Simulation summary

1. cubic ruthenium monosilicide [Pm-3m], defect pair of B at an interstitial site and a missing Ru atom (B_i–V_Ru): PBEsol (remark: not checked against measurements) ΔE_f relative to the most stable B site (Ru-rich limit set by E_f = 0 for a native defect) 2.86 eV, ΔE_f relative to the most stable B site (Si-rich limit set by E_f = 0 for a native defect) 0.00 eV, formation energy relative to the most stable B site, at the midpoint of the chemical potential range 1.31 eV
2. hexagonal tantalum disilicide [P6222], off-center B on the Ta site: RPBE (remark: not checked against measurements; only metastable, as the same atoms are lower as a pair) ΔE_f relative to the most stable B site (Si-rich limit set by E_f = 0 for a native defect) 0.75 eV